- bare molybdenum(110) versus amorphous HfO2, OH coverage 6.7 nm⁻², initial uptake of tetrakis(dimethylamido)hafnium after the inhibitor butylphosphonic acid (100 Pa; a full layer wherever it stays), precursor partial pressure 10 Pa: transition-state theory on optB88-vdW//r²SCAN+rVV10 (no better than guessing on published processes) (remark: r2SCAN+rVV10 missed its lab check on sticking probabilities; first steps on ideal surfaces, not a film's selectivity; one patch of a glass that a learned potential made; this approach missed its lab check on selectivity; uptake on HfO2 is rough; uptake on Mo(110) may be too low) log10 of the uptake rate on Mo(110) over that on HfO2 (150 °C) -61.5, log10 of the uptake rate on Mo(110) over that on HfO2 (250 °C) -49.4